tantalum titanium carbide Ta3TiC4 [R-3m], (11-20) surface plane, t_film = 4.7 Å by HSE06 (remark: doubtful: it includes the strain energy of another functional's geometry) → surface energy γ 3.91 J/m²
Ag-Cu compound Ag3Cu4 [I4/mmm], substitutional Cd on the Ag site (12-fold site), sublattice concentration 1/15 by HSEsol → density of states within about 0.4 eV of the Fermi energy 0.226 states/eV per atom
SnZrGe2O7 [C2], neutral O monovacancy (site 3 of 4), 33-atom simulation cell by HSE06 → computed largest Eg near the Fermi energy 3.646 eV, computed HOMO-LUMO gap 3.646 eV
ordered Sn0.5Ge0.25Si0.25 [Cm], neutral Si monovacancy (site 3 of 3), 24-atom cell, μi = μi(pure element) by PET-MAD-S 1.6 (machine-learned potential) → defect formation energy 1.90 eV